* an isolated pair of neutral Rh and Pd atoms, lowest electronic state found, relative to the separate atoms: scalar-relativistic ωB97M-V (remark: not checked against measurements) E_int at R = 0.8 Å 560.4 eV, E_int at R = 0.9 Å 331.0 eV, E_int at R = 1 Å 201.8 eV, E_int at R = 1.1 Å 126.3 eV, E_int at R = 1.2 Å 80.37 eV, E_int at R = 1.3 Å 50.63 eV
* La3PbC in Pm-3m, r2SCAN structure: r2SCAN + Boltzmann transport with a constant mean free path (remark: this method missed its lab check) weak-field ordinary Hall coefficient at 295 K -8.33 ×10⁻¹⁰ m³/C
* OH-terminated a-InGaZnO4, 6.9 OH/nm², etch step *In + *OH + HF(g) + NH3(g) → *In-F + H2O(g) + NH3(g) (HF turning OH into H2O, with NH3 as the proton's relay, with its F going to In), A = 1.16 nm² per surface cell: rev-vdW-DF2//r2SCAN+rVV10 (remark: not checked against measurements; a barrierless path may exist; a higher saddle may lie on the way; one patch of a glass that a learned potential made; the saddle covers only a later part of the step; the saddle covers only part of the step; the surface is metastable, as it has a lower form) backward barrier from the adsorbed product state 0.02 eV
* fluorinated anatase TiO2(101), with 5.2 terminal F and 5.2 bridging F per nm²: r2SCAN on r2SCAN+rVV10 geometries ε∞,⊥ (thin-slab center, field along the surface normal) 6.1
* one added water molecule (whole or as two hydroxyls) in amorphous In-Ga-Zn oxide (In:Ga:Zn = 1:3:2), charge 0, as two hydroxyls, with O bonded to Zn at 2.09 Å, In at 2.27 Å, In at 2.31 Å, and O bonded to Ga at 2.00 Å, Ga at 2.05 Å: DFT (r2SCAN) (remark: a learned potential made the glass) highest defect-mode frequency in the harmonic, fixed-host approximation 3710 cm⁻¹, average Bader charge of those O atoms -1.26 e
* *SiCl2I2 → *SiCl2I + *I on TaSi2(10-12) (Si-terminated): optB88-vdW//rev-vdW-DF2 (remark: the same calculation in rev-vdW-DF2 missed its lab check) ETS − EIS, with the adsorbed reactant as initial state 0.11 eV, transition-state energy referenced to the vapor-phase reactant -0.54 eV
* reaction NiCp(NO)* → Ni(Cp)* + NO* on Ni-terminated δ-Ni2Si(100) (axes b < a < c): optB88-vdW//rev-vdW-DF2 (remark: the same calculation in rev-vdW-DF2 missed its lab check) ETS − EIS, with the adsorbed reactant as initial state 0.60 eV, transition-state energy referenced to the vapor-phase reactant -2.27 eV
* CH2CHCHC adsorbed on Si-terminated Mo3Si(110): rev-vdW-DF2 d_min(C–Si), adsorbate C to surface Si 1.90 Å, d_min(C–Mo), adsorbate C to surface Mo 2.06 Å, longest carbon-carbon bond length in the adsorbate 1.47 Å, r_max(C–H), adsorbate-internal bonds 1.10 Å